Simulation summary

PbB₂Se₄ (I422, No. 97); derived from the Wannier-Mott model (on r2SCAN's masses and permittivity) and from G₀W₀@r2SCAN; binding energy of the first singlet exciton normalised by the minimum vertical G0W0 gap: 2.26 %
SnSiTe₃ (P3̄1m, No. 162), (101̄3) surface plane; r2SCAN+rVV10; surface energy: 0.28 J/m2
potassium iridium phosphide (KIrP) (Cmce, No. 64); r2SCAN+rVV10; modulus of elasticity in shear: 27 GPa; Young modulus: 72 GPa
lithium manganese hydride (LiMnH₃) (Pmmn, No. 59), (1 1 0) surface plane; DFT (r2SCAN); surface energy: 0.56 J/m2
ordered In₀.₅Ga₁.₅O₃ (Cm, No. 8); r2SCAN+rVV10; modulus of elasticity in shear: 55 GPa; Young modulus: 128 GPa
ThSi₂ (thorium disilicide) (P6/mmm, No. 191); DFT (r2SCAN); ΔHf: -0.63 eV per atom; vs experimental value: formation enthalpy -174.1 kJ/mol (hexagonal, 298 K)
Sc-Al compound Sc₂Al (P6₃/mmc, No. 194), (213̄0) surface plane; DFT (r2SCAN); surface energy: 1.42 J/m2
indium chromium oxide (In₃CrO₆) (R3̄, No. 148); DFT (r2SCAN) (remark: the magnetic order is undecided); net magnetic moment μ: 0.00 μB/atom
samarium vanadium antimonide (SmVSb₃) (Pbcm, No. 57); DFT (r2SCAN) (remark: 4f levels left out); calculated band gap Eg: 0.00 eV
MnAlGe (manganese aluminum germanide) (Fdd2, No. 43), (1 1 0) surface plane; DFT (r2SCAN); surface energy: 1.11 J/m2
AlSb (F-43m); AFQMC on cohesion (with the RPA's size correction); cohesive energy from auxiliary-field quantum Monte Carlo: 3.49 eV per atom; correlation share of E_coh: 47 %; vs experimental value: cohesive energy 3.6 eV per atom (enthalpy of atomisation)
SbTeBr (P3m1, No. 156), (0001) surface plane; r2SCAN+rVV10; surface energy: 0.17 J/m2